Computed values

CsGaSbH in P3m1 | PET-OMat-S (machine-learned potential) | arithmetic mean of the Voigt and Reuss shear moduli 12.16 GPa | modulus of elasticity (Hill average) 31.06 GPa | elastic constant C11 51.12 GPa | elastic constant C12 13.72 GPa | elastic constant C13 14.77 GPa | elastic constant C33 28.09 GPa
CdHgZnTe3 in Imm2 | GGA-PBEsol | arithmetic mean of the Voigt and Reuss shear moduli 16.54 GPa | modulus of elasticity (Hill average) 44.11 GPa | ν (Hill average) 0.334 | polycrystalline longitudinal elastic wave velocity vl 3.177 km/s | polycrystalline shear wave velocity 1.587 km/s
La3O4At in P4/mmm | SG4 | arithmetic mean of the Voigt and Reuss shear moduli 31.38 GPa | modulus of elasticity (Hill average) 79.53 GPa | elastic constant C11 147.9 GPa | elastic constant C12 52.13 GPa | elastic constant C13 26.08 GPa
SrAuCuGe2 in I-4m2 | PET-OMAD-S (machine-learned potential) | arithmetic mean of the Voigt and Reuss shear moduli 19.03 GPa | modulus of elasticity (Hill average) 52.68 GPa | elastic constant C11 133.1 GPa | elastic constant C12 29.53 GPa | elastic constant C13 56.08 GPa | elastic constant C33 133.7 GPa
Ca8Cu3Ag in P422 | GGA-PBEsol | arithmetic mean of the Voigt and Reuss shear moduli 14.21 GPa | modulus of elasticity (Hill average) 37.12 GPa | elastic constant C11 55.36 GPa | elastic constant C12 21.30 GPa | elastic constant C13 22.12 GPa | elastic constant C33 46.60 GPa
Mg2Y2Cu2AsP3 in Cm | MACE-MPA-0 (machine-learned potential) | arithmetic mean of the Voigt and Reuss shear moduli 37.35 GPa | modulus of elasticity (Hill average) 92.27 GPa | highest Γ-point phonon frequency of the simulation cell 325.6 cm⁻¹ | energy of mixing ΔE_mix (reference states: MgYCuP2 and MgYCuAs2, both in space group P3m1) 6.199 meV atom⁻¹ | ν (Hill average) 0.235 | polycrystalline longitudinal elastic wave velocity vl 4.928 km/s
CaAl2S4 in I422 | SG4 | arithmetic mean of the Voigt and Reuss shear moduli 26.57 GPa | modulus of elasticity (Hill average) 66.29 GPa | elastic constant C11 61.83 GPa | elastic constant C12 29.54 GPa | elastic constant C13 20.53 GPa
GeMoO4 in I41md | MACE-MPA-0 (machine-learned potential) | arithmetic mean of the Voigt and Reuss shear moduli 82.90 GPa | modulus of elasticity (Hill average) 218.4 GPa | elastic constant C11 358.6 GPa | elastic constant C12 52.36 GPa | elastic constant C13 148.8 GPa | elastic constant C33 416.0 GPa
AgCd2InSe4 in I-42m | PET-OMAD-S (machine-learned potential) | arithmetic mean of the Voigt and Reuss shear moduli 15.00 GPa | modulus of elasticity (Hill average) 40.99 GPa | elastic constant C11 63.32 GPa | elastic constant C12 45.74 GPa | elastic constant C13 45.44 GPa | elastic constant C33 61.32 GPa
ordered PbSe0.25S0.5Te0.25 in Cmmm | MACE-MPA-0 (machine-learned potential) | arithmetic mean of the Voigt and Reuss shear moduli 21.94 GPa | modulus of elasticity (Hill average) 56.35 GPa | highest Γ-point phonon frequency of the simulation cell 172.3 cm⁻¹ | ν (Hill average) 0.284 | polycrystalline longitudinal elastic wave velocity vl 3.106 km/s | polycrystalline shear wave velocity 1.705 km/s
MgZn2WN4 in I-42m | GGA-PBEsol | arithmetic mean of the Voigt and Reuss shear moduli 62.52 GPa | modulus of elasticity (Hill average) 164.8 GPa | elastic constant C11 215.2 GPa | elastic constant C12 121.1 GPa | elastic constant C13 123.5 GPa
CsRbN3I in P4212 | GGA-PBEsol | arithmetic mean of the Voigt and Reuss shear moduli 8.32 GPa | modulus of elasticity (Hill average) 21.15 GPa | highest Γ-point phonon frequency of the simulation cell 2092 cm⁻¹ | energy of mixing ΔE_mix (reference states: Rb2N3I and Cs2N3I, both in space group P4/mbm) 4.922 meV atom⁻¹ | ν (Hill average) 0.272 | polycrystalline longitudinal elastic wave velocity vl 2.612 km/s
InAlPSb in Pm | PET-OMat-S (machine-learned potential) | arithmetic mean of the Voigt and Reuss shear moduli 27.63 GPa | modulus of elasticity (Hill average) 70.58 GPa | highest Γ-point phonon frequency of the simulation cell 367.3 cm⁻¹ | ν (Hill average) 0.277 | Vickers hardness (empirical model) 4.173 GPa | polycrystalline longitudinal elastic wave velocity vl 4.527 km/s
RbCdBiF6 in P312 | GGA-PBEsol | arithmetic mean of the Voigt and Reuss shear moduli 8.70 GPa | modulus of elasticity (Hill average) 23.17 GPa | elastic constant C11 50.84 GPa | elastic constant C12 33.59 GPa | elastic constant C13 15.77 GPa
SnMo2S5Se in Cm | rVV10 | arithmetic mean of the Voigt and Reuss shear moduli 23.40 GPa | modulus of elasticity (Hill average) 59.06 GPa | highest Γ-point phonon frequency of the simulation cell 422.8 cm⁻¹ | ν (Hill average) 0.262
In2PAs in C2/m | GGA-PBEsol | arithmetic mean of the Voigt and Reuss shear moduli 27.94 GPa | modulus of elasticity (Hill average) 71.67 GPa | ν (Hill average) 0.283 | Vickers hardness (empirical model) 4.219 GPa | polycrystalline longitudinal elastic wave velocity vl 4.226 km/s
Zn8SeTe7 in P3m1 | PET-OMAD-S (machine-learned potential) | arithmetic mean of the Voigt and Reuss shear moduli 23.04 GPa | modulus of elasticity (Hill average) 59.86 GPa | elastic constant C11 81.97 GPa | elastic constant C12 37.02 GPa | elastic constant C13 28.35 GPa | elastic constant C33 95.00 GPa
ordered BaSr0.5Ca3.5Mg in I4mm | MACE-MPA-0 (machine-learned potential) | arithmetic mean of the Voigt and Reuss shear moduli 8.54 GPa | modulus of elasticity (Hill average) 21.80 GPa | highest Γ-point phonon frequency of the simulation cell 170.3 cm⁻¹ | energy of mixing ΔE_mix (reference states: BaCa4Mg and BaSr4Mg, both in space group P4/mmm) 5.576 meV atom⁻¹ | ν (Hill average) 0.277 | polycrystalline longitudinal elastic wave velocity vl 3.512 km/s
Ca2CuIn in P4/mmm | PET-OMat-S (machine-learned potential) | arithmetic mean of the Voigt and Reuss shear moduli 21.95 GPa | modulus of elasticity (Hill average) 54.97 GPa | elastic constant C11 55.00 GPa | elastic constant C12 22.98 GPa | elastic constant C13 27.83 GPa | elastic constant C33 68.55 GPa
In3Se2S2 in C2/m | PET-OMat-S (machine-learned potential) | arithmetic mean of the Voigt and Reuss shear moduli 23.58 GPa | modulus of elasticity (Hill average) 58.58 GPa | ν (Hill average) 0.242 | polycrystalline longitudinal elastic wave velocity vl 3.583 km/s | polycrystalline shear wave velocity 2.090 km/s | Debye temperature from elastic constants 236.4 K
ordered Ru2NiAl0.5Ga2.5 in I4mm | PET-OMat-S (machine-learned potential) | arithmetic mean of the Voigt and Reuss shear moduli 77.44 GPa | modulus of elasticity (Hill average) 202.4 GPa | highest Γ-point phonon frequency of the simulation cell 305.7 cm⁻¹ | energy of mixing ΔE_mix (reference states: Ru2NiAl3 and Ru2NiGa3, both in space group P4/mmm) 2.316 meV atom⁻¹ | ν (Hill average) 0.307 | polycrystalline longitudinal elastic wave velocity vl 5.476 km/s
AgZnVS4 in I-4 | GGA-PBEsol | arithmetic mean of the Voigt and Reuss shear moduli 12.50 GPa | modulus of elasticity (Hill average) 33.21 GPa | elastic constant C11 43.13 GPa | elastic constant C12 19.82 GPa | elastic constant C13 28.65 GPa | elastic constant C33 57.61 GPa
BaW2O6 in C2/m | GGA-PBEsol | arithmetic mean of the Voigt and Reuss shear moduli 42.18 GPa | modulus of elasticity (Hill average) 111.5 GPa | ν (Hill average) 0.322 | polycrystalline longitudinal elastic wave velocity vl 4.645 km/s | polycrystalline shear wave velocity 2.381 km/s
Cd3Sn3S2Se4 in P-3m1 | GGA-PBEsol | arithmetic mean of the Voigt and Reuss shear moduli 27.27 GPa | modulus of elasticity (Hill average) 71.90 GPa | elastic constant C11 97.81 GPa | elastic constant C12 46.40 GPa | elastic constant C13 52.37 GPa | elastic constant C33 96.18 GPa
ordered Hf1.5Ti0.5CGe in P3m1 | PET-OMat-S (machine-learned potential) | arithmetic mean of the Voigt and Reuss shear moduli 94.23 GPa | modulus of elasticity (Hill average) 233.5 GPa | elastic constant C11 264.1 GPa | elastic constant C12 101.0 GPa | elastic constant C13 88.80 GPa | elastic constant C33 257.8 GPa
IrNiSi2 in Pmc21 | MACE-MPA-0 (machine-learned potential) | arithmetic mean of the Voigt and Reuss shear moduli 75.56 GPa | modulus of elasticity (Hill average) 198.6 GPa | ν (Hill average) 0.314 | polycrystalline longitudinal elastic wave velocity vl 5.393 km/s | polycrystalline shear wave velocity 2.808 km/s | Debye temperature from elastic constants 394.8 K
LaScRhSi2 in I-4m2 | PET-MAD-S 1.6 (machine-learned potential) | arithmetic mean of the Voigt and Reuss shear moduli 31.03 GPa | modulus of elasticity (Hill average) 83.76 GPa | elastic constant C11 119.1 GPa | elastic constant C12 82.19 GPa | elastic constant C13 74.56 GPa | elastic constant C33 135.9 GPa
RbIrS2 in R-3m | PET-OMAD-S (machine-learned potential) | arithmetic mean of the Voigt and Reuss shear moduli 42.18 GPa | modulus of elasticity (Hill average) 107.5 GPa | elastic constant C11 166.0 GPa | elastic constant C12 51.73 GPa | elastic constant C13 46.67 GPa | elastic constant C33 108.8 GPa
CsCdAs in C2/m | GGA-PBEsol | arithmetic mean of the Voigt and Reuss shear moduli 8.36 GPa | modulus of elasticity (Hill average) 21.44 GPa | ν (Hill average) 0.282 | polycrystalline longitudinal elastic wave velocity vl 2.332 km/s | polycrystalline shear wave velocity 1.286 km/s
ordered GeTe0.25Se1.75 in P3m1 | r²SCAN | arithmetic mean of the Voigt and Reuss shear moduli 11.96 GPa | modulus of elasticity (Hill average) 31.13 GPa | highest Γ-point phonon frequency of the simulation cell 271.4 cm⁻¹ | ν (Hill average) 0.301 | polycrystalline longitudinal elastic wave velocity vl 2.797 km/s | polycrystalline shear wave velocity 1.491 km/s
CsVSe3 in C2221 | GGA-PBEsol | arithmetic mean of the Voigt and Reuss shear moduli 12.03 GPa | modulus of elasticity (Hill average) 30.31 GPa | ν (Hill average) 0.260 | polycrystalline longitudinal elastic wave velocity vl 2.690 km/s | polycrystalline shear wave velocity 1.533 km/s | Debye temperature from elastic constants 168.5 K
ordered Ca0.2Sr0.8Se0.6S0.4 in Cm | PET-OMat-S (machine-learned potential) | arithmetic mean of the Voigt and Reuss shear moduli 29.56 GPa | modulus of elasticity (Hill average) 72.63 GPa | ν (Hill average) 0.229 | polycrystalline longitudinal elastic wave velocity vl 4.608 km/s | polycrystalline shear wave velocity 2.734 km/s | Debye temperature from elastic constants 293.3 K